{"formula": "hexagonal DyAuIn", "sg": "P-62m, No. 189", "xc": "PBEsol, harmonic", "top of the phonon spectrum by PBEsol [cm⁻¹]": 173, "most imaginary phonon (negative, or 0 if there is none) by PBEsol [cm⁻¹]": 0, "lowest optical phonon at Γ (negative if imaginary) by PBEsol [cm⁻¹]": 70, "mean frequency of Au's vibrations by PBEsol [cm⁻¹]": 85, "root-mean-square displacement of Au along one axis at 298 K by PBEsol [Å]": 0.094, "root-mean-square displacement of Au along one axis at 0 K by PBEsol [Å]": 0.0346}
{"formula": "monoclinic Ca4GeN4", "sg": "P21/c, No. 14", "xc": "r2SCAN meta-GGA", "static permittivity": 15.1}